Computed values

formula  system  theory  remark  result
thermal ALD of CoAl on Al/Co-terminated CoAl(110) from CoCp2, then Al(CH3)3, then H2  doses: 10 Pa for 2 s then 100 Pa for 10 s then 100 Pa for 10 s, with 5 s purges  a mean-field microkinetic model on rev-vdW-DF2 (worse than guessing on published processes)  this model missed its lab check; the model has no sink for the precursor's carbon, so any that stays limits growth; no growth of CoAl, with solid C favoured; that may be false, as this functional puts deposition too far uphill  net Al growth per cycle (300 °C) 0.00 atoms/nm²; net Co growth per cycle (300 °C) 0.00 atoms/nm²
thermal ALD of Al3Ta on Al-terminated Al3Ta(110) from TaCl5, then AlH3(N(CH3)3)  doses: 10 Pa for 2 s then 100 Pa for 10 s, with 5 s purges  a mean-field microkinetic model on r²SCAN+rVV10//rev-vdW-DF2 (worse than guessing on published processes)  this model missed its lab check; some by-products' volatility is assumed; saturation is unsure, as dense layers rebuild the surface; no growth of Al3Ta; that may be false, as this functional puts deposition too far uphill; the amount may depend on the film's assumed reach; the co-reactant alone keeps depositing its own metal; not yet steady  net Al growth per cycle (200 °C) 0.33 atoms/nm²; net Ta growth per cycle (200 °C) 0.0076 atoms/nm²
thermal atomic layer deposition of Al3Ti from TiF4 followed by Al(CH3)3 on the Al-terminated Al3Ti(110) surface  doses: 10 Pa for 2 s then 100 Pa for 10 s, with 5 s purges  a mean-field microkinetic model on optB88-vdW//rev-vdW-DF2 (worse than guessing on published processes)  this model missed its lab check; saturation is unsure, as dense layers rebuild the surface; no growth of Al3Ti, with solid TiC favoured; that may be false, as this functional puts deposition too far uphill  net Al growth per cycle (200 °C) 0.00 atoms/nm²; net Ti growth per cycle (200 °C) 0.00 atoms/nm²
thermal ALD of RuAl on Al-terminated RuAl(100) from Ru(CO)5, then AlH3(N(CH3)3)  doses: 10 Pa for 2 s then 100 Pa for 10 s, with 5 s purges  a mean-field microkinetic model on optB88-vdW//rev-vdW-DF2 (worse than guessing on published processes)  this model missed its lab check; growth from the precursor alone may be false; the model has no sink for the precursor's carbon, so any that stays limits growth; some by-products' volatility is assumed; the cycles deposit an excess of the co-reactant's metal, with solid Al2O3 favoured; the co-reactant alone keeps depositing its own metal  net Al growth per cycle (200 °C) 6.5 atoms/nm²; net Ru growth per cycle (200 °C) 0.00 atoms/nm²; net Al growth per cycle (300 °C) 1300 atoms/nm²; net Ru growth per cycle (300 °C) 0.00 atoms/nm²
thermally driven ALD of NiAl by alternating exposure of the mixed aluminum/nickel-terminated NiAl(110) surface to (cyclopentadienyl)nitrosylnickel and then Al(CH3)3  doses: 10 Pa for 2 s then 100 Pa for 10 s, with 5 s purges  a mean-field microkinetic model on r²SCAN+rVV10//rev-vdW-DF2 (worse than guessing on published processes)  this model missed its lab check; the model has no sink for the precursor's carbon, so any that stays limits growth; no growth of NiAl, with solid AlN favoured; that may be false, as this functional puts deposition too far uphill; not yet steady  net Al growth per cycle (300 °C) 0.078 atoms/nm²; net Ni growth per cycle (300 °C) 0.00 atoms/nm²
thermal ALD of Al3Sc on Al/Sc-terminated Al3Sc(111) from Sc(MeCp)3, then Al(CH3)2Cl, then H2  doses: 10 Pa for 2 s then 100 Pa for 10 s then 100 Pa for 10 s, with 5 s purges  a mean-field microkinetic model on optB88-vdW//rev-vdW-DF2 (worse than guessing on published processes)  this model missed its lab check; growth from the precursor alone may be false; the precursor already loosens a ligand as it lands; the model has no sink for the precursor's carbon, so any that stays limits growth; no growth of Al3Sc, with solid Sc4C3 favoured; that may be false, as this functional puts deposition too far uphill; the co-reactant alone keeps depositing its own metal; not yet steady  net Al growth per cycle (300 °C) -0.094 atoms/nm²; net Sc growth per cycle (300 °C) -0.032 atoms/nm²
thermal ALD, film: IrAl, starting surface: IrAl(110), mixed Al/Ir termination, pulse sequence: IrCl(CO)3, AlCl3, H2  doses: 10 Pa for 2 s then 100 Pa for 10 s then 100 Pa for 10 s, with 5 s purges  a mean-field microkinetic model on rev-vdW-DF2 (worse than guessing on published processes)  this model missed its lab check; growth from the precursor alone may be false; the model has no sink for the precursor's carbon, so any that stays limits growth; saturation is unsure, as dense layers rebuild the surface; unlimited, CVD-like growth from an endless supply of gas, off the film's composition  net Al growth per cycle (300 °C) 0.28 atoms/nm²; net Ir growth per cycle (300 °C) 13 atoms/nm²; net Al growth per cycle (400 °C) 0.00 atoms/nm²; net Ir growth per cycle (400 °C) 140 atoms/nm²
thermal ALD of TiAl on Al-terminated γ-TiAl(110) from Ti(CH3)Cl3, then Al(CH3CH(CH2)CH3)3  doses: 10 Pa for 2 s then 100 Pa for 10 s, with 5 s purges  a mean-field microkinetic model on optB88-vdW//rev-vdW-DF2 (worse than guessing on published processes)  this model missed its lab check; growth from the precursor alone may be false; the model has no sink for the precursor's carbon, so any that stays limits growth; saturation is unsure, as dense layers rebuild the surface; self-limited growth, off the film's composition, with solid TiC favoured; not yet steady  net Al growth per cycle (100 °C) 0.00 atoms/nm²; net Ti growth per cycle (100 °C) 0.69 atoms/nm²
Rh(acac)3/AlCl3/H2 thermal ALD process for RhAl on Al/Rh-terminated RhAl(110)  doses: 10 Pa for 2 s then 100 Pa for 10 s then 100 Pa for 10 s, with 5 s purges, acac: acetylacetonate  a mean-field microkinetic model on r²SCAN+rVV10//rev-vdW-DF2 (worse than guessing on published processes)  this model missed its lab check; the model has no sink for the precursor's carbon, so any that stays limits growth; no growth of RhAl, with solid Al2O3 favoured; that may be false, as this functional puts deposition too far uphill  net Al growth per cycle (400 °C) 0.038 atoms/nm²; net Rh growth per cycle (400 °C) 0.038 atoms/nm²
thermal ALD of CuAl2 on Al-terminated θ-CuAl2(001) from [CuI]3, then Al(CH3)3, then H2  doses: 10 Pa for 2 s then 100 Pa for 10 s then 100 Pa for 10 s, with 5 s purges  a mean-field microkinetic model on rev-vdW-DF2 (worse than guessing on published processes)  this model missed its lab check; growth from the precursor alone may be false; saturation is unsure, as dense layers rebuild the surface; unlimited, CVD-like growth from an endless supply of gas, off the film's composition, with solid C favoured; the co-reactant alone keeps depositing its own metal; may be a numerical spike  net Al growth per cycle (400 °C) 3.0 atoms/nm²; net Cu growth per cycle (400 °C) 0.63 atoms/nm²